Simulation summary

BEEF-vdW predicts that Ba3GeS4 (space group P4/mmm) (in the Ba3SnS4 lattice) has an orientationally averaged effective hole mass (harmonic average) of 0.460 m0.
optPBE-vdW predicts that PtCo2PdNi4 (space group P-4m2) (remark: doubtful: it includes the strain energy of another functional's geometry) has a formation energy per atom of 0.01 eV per atom.
vdW-DF-C09 predicts that Ca2MnBr6 (space group R-3) has a magnetization M of 0.56 μB per atom.
PET-OMat-S (machine-learned potential) gives Ta2MnRu (space group P4/mmm) a lowest ω_opt(Γ) (< 0 if imaginary) of 98.19 cm^-1.
vdW-DF2 gives MnZnCr3AlSe8 (space group R3m) a highest spin moment of any atom of 4.085 Bohr magnetons.
DFT-PBEsol predicts that ScInN2 (space group P3m1) (-1.2% uniaxial strain along [0001]) has a volume of 14.5 Å3/atom.
DFT-HSE06 gives CdAg3 (space group Pm-3m) a near-Fermi-level density of states (DOS, window half-width ≈ 0.2 eV) of 0.219 states/eV per atom and a ⟨vF⟩ of 16.23 10⁵ m/s.
rev-vdW-DF2 predicts that AuSe2Br6 (space group P-1) has a formation energy per atom of -0.32 eV per atom.
DFT-PBEsol predicts that Co5CuAl6 (space group Cmmm) has a length of lattice vector a of 4.041 angstrom, a b of 12.13 angstrom, a c-axis length of 5.637 angstrom, a ρ_calc of 6.249 g/cm^3 and a mean nearest-neighbor separation of 2.445 angstrom.
SCAN+rVV10 predicts that Cu2ZnGeTe4 (space group Fmm2) has a calculated Eg of 0.00 eV.
r²SCAN+D3(BJ) gives VS3 (space group P-1) ([100]–[010] shear strain: +3%) a magnetization M of 0.00 μB per atom.
DFT-PBEsol predicts that Mn5Pt (space group C2/m) (remark: doubtful) has a near-Fermi-level density of states (DOS, window half-width ≈ 0.2 eV) of 1.007 states/eV per atom, a spin polarization near the Fermi level of 20.70 %, a Voigt–Reuss–Hill shear modulus of 122.7 GPa, a VRH Young's modulus of 296.5 GPa, a highest spin moment of any atom of 2.087 Bohr magnetons and a VRH Poisson's ratio of 0.208.
PET-OMat-S (machine-learned potential) predicts that Pt5CoAl4 (space group P4/mmm) has a formation energy per atom of -0.77 eV per atom.
DFT-HSE06 gives TlLuTe2 (space group P63/mmc) a ρ_calc of 7.737 g/cm^3, a mean nearest-neighbor separation of 3.158 angstrom, a length of lattice vector a of 4.368 angstrom, a c-axis length of 16.48 angstrom and a Tl-site bond length averaged over the 6 nearest neighbours of 3.487 angstrom. Experiment gives TlLuTe2 (α-NaFeO2 type, R-3m) a density of 7.73 g/cm³ (X-ray density).
DFT-r2SCAN predicts that MoB (space group I41/amd) has a near-Fermi-level density of states (DOS, window half-width ≈ 0.2 eV) of 0.313 states/eV per atom, a Voigt–Reuss–Hill shear modulus of 219.2 GPa, a VRH Young's modulus of 536.9 GPa, a C11 of 586.5 GPa, a C12 of 198.6 GPa and a C13 of 192.8 GPa. In the lab, it shows a Young's modulus of 345 GPa (α, 298 K).
DFT (LDA) gives CoNi (space group C2/m) a calculated Eg of 0.00 eV.
BEEF-vdW gives Ti3SiB (space group Cmcm) (at 2 GPa) a near-Fermi-level density of states (DOS, window half-width ≈ 0.2 eV) of 0.728 states/eV per atom.
MACE-MPA-0 (machine-learned potential) gives NaSbSe2 (space group C2/c) a Voigt–Reuss–Hill shear modulus of 12.46 GPa, a VRH Young's modulus of 30.72 GPa, a VRH Poisson's ratio of 0.233, a longitudinal wave speed cL in a polycrystal of 2.820 km s⁻¹, a polycrystalline shear wave velocity of 1.664 km s⁻¹ and a Debye temperature from elastic wave velocities of 180.9 K.
PET-OMat-S+D3(BJ) (machine-learned potential) gives AlBiO3 (space group C2/m) (biaxial ε∥ = +1%, (001) plane) a volume of 12.3 Å3/atom.
DFT-PBEsol gives ZrTa2Fe3 (space group P4/mmm) (+2.4% biaxial strain in the (001) plane) a volume of 14.7 Å3/atom.
r²SCAN+D3(BJ) predicts that CH4N2Te (space group P21212) has a volume of 13.7 Å3/atom.
r²SCAN+SOC predicts that C54 TiGe2 has a near-Fermi-level density of states (DOS, window half-width ≈ 0.2 eV) of 0.334 states/eV per atom.
PBEsol+SOC gives CoCu7 (space group Fm-3m) (remark: not the ground state) a magnetization M of 0.11 μB per atom.
DFT-r2SCAN predicts that FePd (space group Pmma) has a calculated Eg of 0.00 eV.
HSEsol predicts that Fe3CoMn2 (space group C2/m) (biaxial ε∥ = -1.6%, (001) plane) has a calculated Eg of 0.00 eV.
PBEsol+DMFT predicts that Ca3RuO6 (space group C2/m) has a maximum dynamically screened moment of a d shell in the paramagnetic state of 1.435 Bohr magnetons and a largest instantaneous d-shell magnetic moment of 2.103 Bohr magnetons.
DFT-PBEsol gives Sr2PtPdPb4 (space group Amm2) a formation energy per atom of -0.55 eV per atom.
DFT (LDA) predicts that Cr6InSi (space group Pm-3) (biaxial ε∥ = +2%, (001) plane) has a near-Fermi-level density of states (DOS, window half-width ≈ 0.2 eV) of 0.703 states/eV per atom.
rVV10 predicts that FePb2C6P6 (space group P-3) has a volume of 23.1 Å3/atom.
MS2 gives α-SnSe (space group Pnma) an orientationally averaged effective hole mass (harmonic average) of 0.304 m0. Measurements on SnSe (Pnma) find a hole mass of 0.15 m_e (orthorhombic, distorted NaCl).
DFT-PBEsol predicts that Sn2SeSO10 (space group C2) (at 6 GPa) has a volume of 12.6 Å3/atom.
DFT-PBEsol gives Ru2NiAl (space group Fm-3m) (+1% biaxial strain in the (001) plane) a volume of 12.7 Å3/atom.